Calculated properties

α-quartz SiO2 in P3221, C on O's site next to interstitial Li, in its lowest form at each charge by r2SCAN (remark: the supercell may bias an open shell's anisotropy; not checked against measurements) -> lowest principal elastic dipole moment at charge 0 (positive sign: defect expands the lattice) -1.2 eV, P_2 (q = 0), elastic dipole tensor eigenvalue with P_1 ≤ P_2 ≤ P_3 (positive for expansion) 4.5 eV, P_1 in the 0 charge state (elastic dipole principal values ordered P_1 ≥ P_2 ≥ P_3, positive for dilatation of the crystal) 5.6 eV
baddeleyite (zirconium oxide), (Si_Zr–Nb_Zr) defect complex, most favourable atomic arrangement for each defect charge by DD-r2SCAN (remark: not checked against measurements) -> lowest principal value of the defect elastic dipole, q = +1, Fermi energy at the valence-band maximum (expansion positive) -22.5 eV, intermediate principal double-force moment of the defect (elastic dipole, positive = expansive), charge +1, Fermi level at the top of the valence band -4.4 eV, elastic dipole tensor, max. principal value (q = +1, E_F at VBM, > 0 for expansion) -1.0 eV
4H-silicon carbide, (Ga_Si–Ga_Si) defect complex, most favourable atomic arrangement for each defect charge by HSE06 (remark: not checked against measurements) -> lowest principal value of the defect elastic dipole, q = -1, Fermi energy at the valence-band maximum (expansion positive) 4.1 eV, intermediate principal double-force moment of the defect (elastic dipole, positive = expansive), charge -1, Fermi level at the top of the valence band 15.3 eV, elastic dipole tensor, max. principal value (q = -1, E_F at VBM, > 0 for expansion) 19.1 eV
α-aluminium oxide in R-3c, No. 167, point defect Tc_Al, most favourable atomic arrangement for each defect charge by DD-r2SCAN (remark: the supercell may bias an open shell's anisotropy; not checked against measurements) -> lowest principal value of the defect elastic dipole, q = -1, Fermi energy at the valence-band maximum (expansion positive) 11.0 eV, intermediate principal double-force moment of the defect (elastic dipole, positive = expansive), charge -1, Fermi level at the top of the valence band 19.8 eV, elastic dipole tensor, max. principal value (q = -1, E_F at VBM, > 0 for expansion) 19.8 eV
cubic Y2O3 in Ia-3, interstitial W, in the lowest form on its migration path by r2SCAN (remark: the supercell may bias an open shell's anisotropy; not checked against measurements) -> lowest principal value of the defect elastic dipole, q = +2, Fermi energy at the valence-band maximum (expansion positive) 6.4 eV, intermediate principal double-force moment of the defect (elastic dipole, positive = expansive), charge +2, Fermi level at the top of the valence band 10.3 eV, elastic dipole tensor, max. principal value (q = +2, E_F at VBM, > 0 for expansion) 14.2 eV
wurtzite aluminum nitride in P63mc, No. 186, (Si_Al–S_N) defect complex, most favourable atomic arrangement for each defect charge by DD-r2SCAN (remark: not checked against measurements) -> lowest principal value of the defect elastic dipole, q = +1, Fermi energy at the valence-band maximum (expansion positive) 9.2 eV, intermediate principal double-force moment of the defect (elastic dipole, positive = expansive), charge +1, Fermi level at the top of the valence band 11.4 eV, elastic dipole tensor, max. principal value (q = +1, E_F at VBM, > 0 for expansion) 22.5 eV
baddeleyite-type hafnium dioxide, (Zr_Hf–F_O) defect complex, most favourable atomic arrangement for each defect charge by DD-r2SCAN (remark: not checked against measurements) -> lowest principal value of the defect elastic dipole, q = -1, Fermi energy at the valence-band maximum (expansion positive) 1.8 eV, intermediate principal double-force moment of the defect (elastic dipole, positive = expansive), charge -1, Fermi level at the top of the valence band 4.3 eV, elastic dipole tensor, max. principal value (q = -1, E_F at VBM, > 0 for expansion) 13.1 eV
HZO in Pc, No. 7, (W_Hf–Sr_Hf) defect complex, chemically ordered alloy, most stable configuration at every charge state by r2SCAN (remark: not checked against measurements) -> lowest principal elastic dipole moment at charge 0 (positive sign: defect expands the lattice) 9.2 eV, P_2 (q = 0), elastic dipole tensor eigenvalue with P_1 ≤ P_2 ≤ P_3 (positive for expansion) 13.3 eV, P_1 in the 0 charge state (elastic dipole principal values ordered P_1 ≥ P_2 ≥ P_3, positive for dilatation of the crystal) 16.2 eV
sinoite (disilicon dinitride oxide), (V_O–C_N) defect complex, most favourable atomic arrangement for each defect charge by DD-r2SCAN (remark: not checked against measurements) -> lowest principal value of the defect elastic dipole, q = +1, Fermi energy at the valence-band maximum (expansion positive) -0.7 eV, intermediate principal double-force moment of the defect (elastic dipole, positive = expansive), charge +1, Fermi level at the top of the valence band 10.6 eV, elastic dipole tensor, max. principal value (q = +1, E_F at VBM, > 0 for expansion) 13.0 eV
rhombohedral lanthanum aluminum oxide in R-3c, No. 167, point defect Cr_Al, most favourable atomic arrangement for each defect charge by r2SCAN (remark: rough, as the host's stress is far from linear; the supercell may bias an open shell's anisotropy; not checked against measurements) -> lowest principal elastic dipole moment at charge 0 (positive sign: defect expands the lattice) 4.7 eV, P_2 (q = 0), elastic dipole tensor eigenvalue with P_1 ≤ P_2 ≤ P_3 (positive for expansion) 5.8 eV, P_1 in the 0 charge state (elastic dipole principal values ordered P_1 ≥ P_2 ≥ P_3, positive for dilatation of the crystal) 5.8 eV
carbon in Fd-3m, No. 227, (S_C–Mg_C) defect complex, most favourable atomic arrangement for each defect charge by HSE06 -> lowest principal elastic dipole moment at charge 0 (positive sign: defect expands the lattice) 23.8 eV, P_2 (q = 0), elastic dipole tensor eigenvalue with P_1 ≤ P_2 ≤ P_3 (positive for expansion) 58.6 eV, P_1 in the 0 charge state (elastic dipole principal values ordered P_1 ≥ P_2 ≥ P_3, positive for dilatation of the crystal) 58.6 eV
c-silicon, (N_i–Te_Si) defect complex, most favourable atomic arrangement for each defect charge by r2SCAN -> lowest principal value of the defect elastic dipole, q = +1, Fermi energy at the valence-band maximum (expansion positive) 8.6 eV, intermediate principal double-force moment of the defect (elastic dipole, positive = expansive), charge +1, Fermi level at the top of the valence band 8.8 eV, elastic dipole tensor, max. principal value (q = +1, E_F at VBM, > 0 for expansion) 22.9 eV
magnesia in Fm-3m, No. 225, (V_Mg–Sc_Mg) defect complex, most favourable atomic arrangement for each defect charge by HSE06 (remark: the supercell may bias an open shell's anisotropy; not checked against measurements) -> lowest principal elastic dipole moment at charge 0 (positive sign: defect expands the lattice) 3.6 eV, P_2 (q = 0), elastic dipole tensor eigenvalue with P_1 ≤ P_2 ≤ P_3 (positive for expansion) 5.5 eV, P_1 in the 0 charge state (elastic dipole principal values ordered P_1 ≥ P_2 ≥ P_3, positive for dilatation of the crystal) 6.3 eV
β-gallia, point defect Cd_Ga, most favourable atomic arrangement for each defect charge by HSE06 (remark: not checked against measurements) -> lowest principal value of the defect elastic dipole, q = -1, Fermi energy at the valence-band maximum (expansion positive) 11.7 eV, intermediate principal double-force moment of the defect (elastic dipole, positive = expansive), charge -1, Fermi level at the top of the valence band 12.8 eV, elastic dipole tensor, max. principal value (q = -1, E_F at VBM, > 0 for expansion) 15.3 eV
B4 zinc(II) oxide, (N_O–Cu_Zn) defect complex, most favourable atomic arrangement for each defect charge by DD-r2SCAN (remark: not checked against measurements) -> lowest principal value of the defect elastic dipole, q = +2, Fermi energy at the valence-band maximum (expansion positive) 9.9 eV, intermediate principal double-force moment of the defect (elastic dipole, positive = expansive), charge +2, Fermi level at the top of the valence band 19.2 eV, elastic dipole tensor, max. principal value (q = +2, E_F at VBM, > 0 for expansion) 21.5 eV
rutile GeO2 in P42/mnm, Ga on Ge's site next to interstitial H, in its lowest form at each charge by r2SCAN (remark: not checked against measurements) -> lowest principal elastic dipole moment at charge 0 (positive sign: defect expands the lattice) 4.1 eV, P_2 (q = 0), elastic dipole tensor eigenvalue with P_1 ≤ P_2 ≤ P_3 (positive for expansion) 7.9 eV, P_1 in the 0 charge state (elastic dipole principal values ordered P_1 ≥ P_2 ≥ P_3, positive for dilatation of the crystal) 11.3 eV
rutile SnO2 in P42/mnm, Cr on Sn's site, in its lowest form at each charge by r2SCAN (remark: the supercell may bias an open shell's anisotropy; not checked against measurements) -> lowest principal value of the defect elastic dipole, q = -1, Fermi energy at the valence-band maximum (expansion positive) -7.1 eV, intermediate principal double-force moment of the defect (elastic dipole, positive = expansive), charge -1, Fermi level at the top of the valence band -5.5 eV, elastic dipole tensor, max. principal value (q = -1, E_F at VBM, > 0 for expansion) -3.7 eV
fluorite calcium fluoride, point defect Si_i, most stable configuration on the diffusion path by PBEsol (remark: a rival form or path lies close; not checked against measurements) -> lowest principal elastic dipole moment at charge 0 (positive sign: defect expands the lattice) 16.2 eV, P_2 (q = 0), elastic dipole tensor eigenvalue with P_1 ≤ P_2 ≤ P_3 (positive for expansion) 16.2 eV, P_1 in the 0 charge state (elastic dipole principal values ordered P_1 ≥ P_2 ≥ P_3, positive for dilatation of the crystal) 18.1 eV
wurtzite gallium(III) nitride in P63mc, No. 186, (Mg_Ga–Fe_Ga) defect complex, most favourable atomic arrangement for each defect charge by HSE06 (remark: not checked against measurements) -> lowest principal value of the defect elastic dipole, q = -1, Fermi energy at the valence-band maximum (expansion positive) 4.7 eV, intermediate principal double-force moment of the defect (elastic dipole, positive = expansive), charge -1, Fermi level at the top of the valence band 4.8 eV, elastic dipole tensor, max. principal value (q = -1, E_F at VBM, > 0 for expansion) 5.1 eV
zinc-blende InP in F-43m, Cd on In's site next to P on In's site, in its lowest form at each charge by r2SCAN -> lowest principal value of the defect elastic dipole, q = -1, Fermi energy at the valence-band maximum (expansion positive) -8.6 eV, intermediate principal double-force moment of the defect (elastic dipole, positive = expansive), charge -1, Fermi level at the top of the valence band -8.3 eV, elastic dipole tensor, max. principal value (q = -1, E_F at VBM, > 0 for expansion) 0.9 eV